Computed values

formula	system	theory	remark	peak cross-section of the O K-edge absorption (1st of 2 peaks) [Mb]	peak cross-section of the O K-edge absorption (2nd of 2 peaks) [Mb]
reduced-density amorphous InGaZnO₄ (ρ = 5.53 g cm⁻³)	mean spectrum of 8 random O atoms, melt-quench model no. 1, without defects, 1 eV smearing, energy calibration from the experimental ZnO peak position	r2SCAN with half a core hole	not checked against measurements; a learned potential made the glass	0.95	0.86